{"formula": "Ti₃N₄", "sg": "P-3m1, no. 164", "xc": "DFT (r2SCAN)", "E_form [eV atom⁻¹]": -1.49}
{"formula": "YTiNbO6", "sg": "P21/c", "xc": "DFT (r2SCAN)", "modulus of elasticity in shear [GPa]": 79, "Young's modulus E [GPa]": 205}
{"formula": "Ti₁₀Cd₂PbB₁₆", "sg": "P3m1, no. 156", "xc": "DFT (r2SCAN)", "weighted surface energy γ̄ (Wulff shape) [J/m2]": 1.14, "area fraction of the dominant facet family in the Wulff shape [%]": 73, "equilibrium crystal shape (ECS) flatness": 5.7, "elongation of the Wulff shape": 1}
{"formula": "TbYAs₂", "sg": "P4/mmm, no. 123", "case": "(110) facet", "xc": "r2SCAN+rVV10", "surface energy [J/m2]": 0.91}
{"formula": "CsRbSc₄Hf₆N₁₂", "sg": "P2/m, no. 10", "xc": "DFT (r2SCAN)", "volume [Å3/atom]": 13.1}
{"formula": "CsGe₃P₃", "sg": "C2/m, no. 12", "xc": "r2SCAN+rVV10", "E_form [eV atom⁻¹]": -0.25}
{"formula": "CaNi₃Al₂", "sg": "P4/nmm, no. 129", "xc": "DFT (r2SCAN)", "theoretical density [g/cm^3]": 4.42, "ΔE vs. competing phases [meV per atom]": 120, "cohesive energy of the solid [eV atom⁻¹]": 4.24, "DOS at the Fermi level [per eV per atom]": 0.48}
{"formula": "NaSr3AlAs2Se2", "sg": "P2/m", "xc": "r2SCAN+rVV10", "modulus of elasticity in shear [GPa]": 31, "Young's modulus E [GPa]": 76}
{"formula": "BeGaVO4", "sg": "Pnma", "case": "(121) surface", "xc": "DFT (r2SCAN)", "r2SCAN E_ads(NH₃, molecular) [eV]": -1.30}
{"formula": "Cs₆Ta₅Nb(O₂)F₃₄", "sg": "P1, no. 1", "xc": "hybrid DFT (HSE06)", "calculated minimum direct band gap [eV]": 5.19}
{"formula": "AlTaN₂", "sg": "P6₃mc, no. 186", "xc": "DFT (r2SCAN)", "volume [Å3/atom]": 10.6}
{"formula": "Sr₇PtSn₈O₂₄", "sg": "P4mm, no. 99", "xc": "a learned potential, at 300 K with vibrations, on a structure that the potential relaxed and DFT didn't", "V(300 K) from an ML potential including phonons [Å3/atom]": 13.26}
{"formula": "brannerite-type ZnV₂O₆", "case": "(201) facet", "xc": "DFT (r2SCAN)", "surface energy [J/m2]": 0.51}
{"formula": "Nb₃Sn₂B₄", "sg": "Immm, no. 71", "xc": "DFT (r2SCAN)", "theoretical density [g/cm^3]": 7.47, "ΔE vs. competing phases [meV per atom]": 147, "cohesive energy of the solid [eV atom⁻¹]": 6.12, "DOS at the Fermi level [per eV per atom]": 0.38}
{"formula": "Y₃ScS₆", "sg": "Ia-3, no. 206", "xc": "DFT (r2SCAN)", "modulus of elasticity in shear [GPa]": 30, "Young's modulus E [GPa]": 79}
{"formula": "Cs₂CuGaAs₂", "sg": "P4₂/m, no. 84", "xc": "hybrid DFT (HSE06)", "calculated energy gap [eV]": 1.59}
{"formula": "BaAl3", "sg": "Cmcm", "case": "(100) surface", "xc": "DFT (r2SCAN)", "electron work function [eV]": 3.11}
{"formula": "KZr₂N₃", "sg": "R3m, no. 160", "xc": "DFT (r2SCAN)", "E_form [eV atom⁻¹]": -1.42}
{"formula": "Os₂B", "sg": "P6₃/mmc, no. 194", "xc": "DFT (r2SCAN)", "volume [Å3/atom]": 11.6}
{"formula": "CdBe₃Te₄", "sg": "I-42m, no. 121", "case": "(102) facet", "xc": "r2SCAN+rVV10", "VBM depth below vacuum [eV]": 5.55}
{"formula": "Ta₂InC", "sg": "R-3m, no. 166", "case": "(0001) facet", "xc": "DFT (r2SCAN)", "surface energy [J/m2]": 0.64}
{"formula": "Ta₂Au₆Al", "sg": "Fmmm, no. 69", "xc": "DFT (r2SCAN)", "volume [Å3/atom]": 17.1}
{"formula": "RbNa₂Th₆Mg₈P₈N₆H", "sg": "P3m1, no. 156", "xc": "r2SCAN+rVV10", "E_form [eV atom⁻¹]": -1.28}
{"formula": "ordered BeTe₀.₇₅Se₀.₂₅", "sg": "I-42m, no. 121", "xc": "hybrid DFT (HSE06)", "calculated minimum direct band gap [eV]": 2.76}